First-principles data

[GGA-PBE] ordered Cd0.5Zn0.5O [P3m1]: volume = 14 Å³/atom
[r²SCAN] strontium hafnium lead oxide (Sr2HfPbO6) [P4/mmm] (remark: doubtful): directional harmonic mean hole mass ⟨1/m_h*⟩⁻¹ = 1.253 m0
[GGA-PBEsol] octalithium plumbate [R-3]: average electron effective mass = 0.66 m0
[PBE+SOC] platinum nickel germanide (PtNiGe2) [Pmc21]: calculated band gap E_g = 0.0 eV
[GGA-PBE] Lu12Ni6In intermetallic [Im-3]: ΔE_f = -0.4 eV/atom
[r²SCAN] Ta4Nb2C3N3 [P-62m]: N(E) within ~0.4 eV of E_F = 0.476 states/eV per atom
[WC] Fe3Ni4 intermetallic [C2/m], (100) biaxial strain, ε = -2%: N(E) within ~0.2 eV of E_F = 0.953 states/eV per atom, spin polarisation of the electronic states near the Fermi level = -66.20 %, highest spin magnetic moment among all atomic sites = 2.690 μB
[PET-OMat-S (machine-learned potential)] K2GeBr6 [P21/c]: Hill shear modulus = 3.70 GPa, isotropic Young's modulus in the Voigt–Reuss–Hill (VRH) scheme = 9.65 GPa, relative total energy (P4/mnc phase taken as zero) = -4.16 meV atom⁻¹, ν_VRH = 0.304, longitudinal sound speed in the polycrystalline material = 1.966 km/s, S-wave velocity of the polycrystalline material = 1.044 km/s
[GGA-PBE] hafnium tantalum carbide (HfTa5C6) [P-3m1]: N(E) within ~0.4 eV of E_F = 0.291 states/eV per atom
[GGA-PBE] lead monoselenide, nanosheet: lattice parameter a = 4.403 Å, mean nearest-neighbour (NN) spacing = 2.820 Å, thickness t measured between outermost atomic centres = 2.875 Å, shortest Se nearest-neighbour distance = 2.820 Å, first-shell Se bond distance (max.) = 3.114 Å
[GGA-PBEsol] BaAlGe [P-6m2], +0.75% biaxial strain in the (0001) plane (remark: without LO-TO splitting): highest-frequency Γ mode without LO–TO splitting = 334 cm⁻¹
[GGA-PBE] wurtzite indium monophosphide, uniaxially strained by +1.5% along [0001]: frequency of the lowest Γ-point optical mode (negative values denote imaginary frequencies) = 53.46 cm⁻¹